Simulation summary

According to PBE+D3(BJ), Se7 Te1 V3 W1 (space group P3m1) has a magnetic moment of 0.22 Bohr magnetons per atom. At the DFT-r2SCAN level, tellurium (Te) (space group Cmmm) shows a density of states within about 0.4 eV of the Fermi energy of 0.549 states/eV per atom. At the DFT-PBE level, wurtzite aluminum phosphide shows a density of 2.307 g/cm³, a ⟨dNN⟩ of 2.381 Å, a cell parameter a of 3.886 Å, a c of 6.379 Å and a smallest separation between any aluminum atom and another atom of 2.381 Å. As measured, AlP (cubic, F-43m) has a density of 2.4 g/cm³ (300 K). According to GFN1-xTB (tight binding), Ge1 Si1 (space group C2/m) has a mean atomic volume of 23.1 Å3/atom. At the DFT-r2SCAN level, Ag6 Al5 Ga1 O12 (space group P-31m) (remark: doubtful: it includes the strain energy of another functional's geometry) shows a formation energy per atom of -2.10 eV per atom. At the r2SCAN+rVV10 level, PdAu2In2Sb (space group P-4m2) shows a density of states within about 0.2 eV of the Fermi energy of 0.319 states/eV per atom. According to PET-OMat-S (machine-learned potential), Al1 Ga1 O3 (space group R-3c) has a mean atomic volume of 9.5 Å3/atom. According to SevenNet-0 (machine-learned potential), FeTe2 (space group P63/mmc) (remark: doubtful: it includes the strain energy of another functional's geometry) has a formation energy per atom of -0.07 eV per atom. When FeTe2 (ε, Pnnm) is measured, the formation enthalpy is -17.3 kcal/mol (298 K). At the DFT-PBEsol level, Au1 Fe1 Pt2 (space group P4/mmm) (remark: not the ground state) shows a lowest zone-center optical phonon frequency (negative if imaginary) of 98.44 cm⁻¹. According to PET-OMat-S (machine-learned potential), Al2 Co1 Cu1 (space group P4/mmm) has an elastic stiffness c44 of 112.1 GPa, a ν_VRH of 0.309, a polycrystalline P-wave velocity of 6.200 km s⁻¹, a shear sound speed (polycrystalline) of 3.259 km s⁻¹ and a ΘD (elastic) of 469.2 K. According to GFN1-xTB (tight binding), Ge6 Si5 Sn1 (space group Pm) (-0.8% uniaxial strain along [100]) has a mean atomic volume of 23.7 Å3/atom. According to MACE-MPA-0 (machine-learned potential), N6 V5 W1 (space group C2/m) has an isotropic shear modulus μ (Hill approximation) of 107.3 GPa, a Young's modulus E in the Hill approximation of 285.8 GPa, a ν_VRH of 0.331, a polycrystalline P-wave velocity of 7.321 km s⁻¹, a shear sound speed (polycrystalline) of 3.677 km s⁻¹ and a ΘD (elastic) of 587.9 K. According to DFT-PBE, a freestanding sheet of S7 Se1 Sn2 Ti2 (+3.2% uniaxial strain along a shortest lattice vector) has a density of states within about 0.2 eV of the Fermi energy of 0.149 states/eV per atom. According to DFT-r2SCAN, As1 B4 P2 Sb1 (space group Pmm2) (-1% uniaxial strain along [001]) has a strain energy per atom of 1.187 meV atom⁻¹ and a uniaxial stress (+ tensile, − compressive) of -2.687 GPa. According to PBE+U, Co1 F4 Li1 (space group P21/c) has a magnetic moment of 0.00 Bohr magnetons per atom. At the PBE0@PBE level, Al2 B3 Ga1 N6 (space group Cm) (+1.5% uniaxial strain along [010], other dimensions held) shows a calculated minimum vertical band gap of 4.109 eV. According to DFT-PBE, InGa2AlO6 (space group Cm) (+0.75% biaxial strain in the (010) plane) has a calculated minimum vertical band gap of 1.955 eV. At the PBE+D3(BJ) level, Se4 Sn1 V1 (space group P2/m) shows a density of states within about 0.2 eV of the Fermi energy of 0.559 states/eV per atom, a DOS spin polarization near EF of 45.74 % and a largest local spin magnetic moment μ_spin of 0.888 μ_B. At the WC level, a freestanding sheet of Re3 S4 Se2 shows a density of states within about 0.2 eV of the Fermi energy of 0.417 states/eV per atom. At the DFT-r2SCAN level, Al3 As2 P1 (space group Imm2) (on the lattice of Ga3PAs2) (remark: doubtful) shows a CBM effective mass of 0.32 m₀. According to PBE+D4, Hg1 S2 Se2 Zn3 (space group P3m1) has a CBM effective mass of 0.09 m₀. According to DFT (LDA), Ge2SiN4 (space group Pm) (+2% uniaxial strain along [010]) has a cell parameter a of 7.814 Å, a b lattice parameter of 3.065 Å, a c of 7.823 Å, a density of 4.684 g/cm³, a ⟨dNN⟩ of 1.779 Å and a minimum first-shell distance around Si of 1.728 Å. According to DFT-HSE06, Al3NP2 (space group P3m1) has a calculated minimum vertical band gap of 0.937 eV. According to optB88-vdW, Cl9 Cs1 W3 (space group P-3) (+1.6% biaxial strain in the (0001) plane) has a calculated band gap of 0.00 eV. At the DFT-PBEsol level, Mo1 O12 Te3 (space group Pmm2) (on the lattice of W3MoO12) shows a calculated band gap of 0.00 eV. According to MACE-MPA-0 (machine-learned potential), Al2 Ga1 N1 P2 (space group P3m1) has an elastic stiffness c44 of 45.64 GPa, a ν_VRH of 0.304, an empirical Vickers hardness estimate of 6.878 GPa, a polycrystalline P-wave velocity of 7.061 km s⁻¹, a shear sound speed (polycrystalline) of 3.746 km s⁻¹ and a ΘD (elastic) of 484.5 K. At the PET-OMat-S (machine-learned potential) level, Hf1 O6 Pb2 Zr1 (space group I4mm) shows a mean atomic volume of 14.7 Å3/atom. According to SCAN, Mo (space group Im-3m) has a DOS at EF of 0.534 states/eV per atom, a Fermi-surface average of vF of 8.528 10⁵ m/s, an isotropic shear modulus μ (Hill approximation) of 130.0 GPa, a Young's modulus E in the Hill approximation of 336.4 GPa, an elastic stiffness c11 of 496.0 GPa and an elastic stiffness c12 of 159.7 GPa. When it is measured, the shear modulus is 116 GPa (bcc), the Young's modulus is 320 GPa (bcc), the C11 is 460 GPa (bcc) and the C12 is 176 GPa (single crystal, 293 K, ultrasonic). According to DFT-PBE, Mg7 O8 Zn1 (space group Cmmm) has a CBM effective mass of 0.34 m₀. At the DFT-PBE level, Ba4 Hg1 S6 Sn1 (space group P-3m1) shows a harmonic average of the effective mass of holes over crystal directions of 5.714 m₀. According to DFT-HSE06, Ge5 P8 Si1 (space group Pm) has a calculated band gap of 0.22 eV. According to DFT-PBE, RuCo2 (space group C2/m) has a density of states within about 0.2 eV of the Fermi energy of 1.553 states/eV per atom, a DOS spin polarization near EF of -25.26 % and a largest local spin magnetic moment μ_spin of 1.416 μ_B.